Simulation summary

formula & space group & functional & remark & formation energy referenced to the Fm-3m phases of NaF and NaBr [meV atom⁻¹] \\
\hline
Na4Br3F & Pm-3m & PET-MAD-S 1.6 (machine-learned potential) & doubtful: the cell and its end members may not have kept one structure & 138.5 \\
tetragonal Na2BrF & P4/mmm & PET-MAD-S 1.6 (machine-learned potential) & doubtful: the cell and its end members may not have kept one structure & 228.5 \\
cubic Na4BrF3 & Pm-3m & PBEsol+D3(BJ) & doubtful: the cell and its end members may not have kept one structure & 217.5 \\